Compound  Case  Theory  Remark  Result
the aqueous cleavage of the Si-O bond of Si(OSiH3)F2-OSiH3 (a cluster model of SiO2) by HF2⁻  2 further explicit waters, etchant at 1 mol/L, associative path  r2SCAN-D4/SMD//B3LYP-D4  this method missed its lab check  ΔG of the reactant complex vs. separated reactants (25 °C) 17.5 kJ/mol; first transition-state free energy referenced to the reactants at infinite separation (silicon–fluorine bond formation, 25 °C) 21.3 kJ/mol; free energy of intermediate 1 (adduct) at 25 °C with respect to the separated reactants 0.1 kJ/mol; ΔG_TS2 (Si-F bond forming + H transfer, T = 25 °C, relative to the free reactants) 20.7 kJ/mol; ΔG of the second intermediate vs. separated reactants (adduct, 25 °C) 11.5 kJ/mol; G(INT3, adduct) − G(separated reactants) at 25 °C -8.0 kJ/mol
a-InGaO (In:Ga = 1:1)  O atom (bonded to 1 In and 2 Ga; 3.65 Å from the defect) at an O vacancy with one H 2.1 Å away (charge -1; as H on metal; the missing O was bonded to 1 In and 2 Ga; the metals nearest to the vacant site are Ga at 1.4 Å, In at 1.7 Å, Ga at 2.5 Å, Ga at 3.4 Å and Ga at 3.4 Å)  DFT-r2SCAN  such values missed their lab check; a learned potential made the glass; the structure isn't a minimum in HSE06; metals trap two of the electrons, and in HSE06 such forms are almost never as stable as charge +1  NQCC C_Q for ¹⁷O 6.29 MHz; EFG asymmetry parameter η 0.34
amorphous indium gallium zinc oxide with an atomic ratio of In:Ga:Zn = 1:1:2  O atom (of those within 4 Å) whose 1s level changes most at an O vacancy (charge +2)  r2SCAN with a full core hole  such values missed their lab check; a learned potential made the glass; some sites aren't minima in HSE06; most sites include a lasting rearrangement of the glass  O K-edge XAS onset shift vs. the same atom without the defect (mean of 35 sites) -0.21 eV; displacement of the oxygen K-edge absorption threshold energy from the same atom's defect-free value, minimum over 35 sites -1.32 eV; edge-onset shift ΔE in the O K-edge absorption spectrum versus the same atom in the defect-free host, highest of 35 sites 0.91 eV; standard deviation (1σ) of the O K-edge absorption onset shift over 35 sites 0.45 eV; E_onset(defect) − E_onset(defect-free) for the O K edge of the same atom, averaged over the 3 sites bound to 1 Ga and 2 Zn -0.68 eV; E_onset(defect) − E_onset(defect-free) for the O K edge of the same atom, averaged over the 5 sites bound to 1 Ga and 3 Zn 0.18 eV
aqueous hydrolysis of the silicon–nitrogen bond by H2O in silicon nitride modeled as the Si(NH2)2(OH)-NHSiH3 cluster  1 further explicit water, in pure water, associative path  ωB97M-V/C-PCM//B3LYP-D4  this method missed its lab check; the change with temperature is unreliable; ωB97M-V's Si-N barriers are far below those from measured etch rates  log10 of the per-bond transition state theory rate in s⁻¹ at 80 °C in pure H2O -0.4; log10 of the per-bond transition state theory rate in s⁻¹ at 160 °C in pure H2O 0.5